First-principles data

Crystal, Space group, Theory, Result
La2Ag3Al, Cm, r²SCAN, shortest Ag–Al distance 2.68 Å; Ag–Ag nearest-neighbor distance 2.82 Å; shortest La–Ag distance 3.18 Å
CrFe₂Pt, "I-4m2, No. 119", r²SCAN, shortest Cr–Fe distance 2.64 Å; shortest Fe–Pt distance 2.64 Å
BaAgAlF6, P312, r²SCAN, shortest Al–F distance 1.82 Å; shortest Ag–F distance 2.41 Å; shortest Ba–F distance 2.62 Å
La₂AuGa, "P2₁/m, No. 11", r²SCAN, shortest Au–Ga distance 2.91 Å; shortest La–Au distance 3.18 Å